Calculated properties

FePt2Co [P4/mmm] | EAM (force field) | volume 12.9 Å³ per atom
ScTaO4 (scandium tantalate) [P21], +0.5% [100] uniaxial strain | DFT (PBE) | volume 11.2 Å³ per atom
AuCuSn2 [Pmma], +1.5% [010] uniaxial strain | DFT (PBE) | volume 21.8 Å³ per atom
orthorhombic zinc silicon nitride [Pna21] | DFT (PBEsol) | volume 10.3 Å³ per atom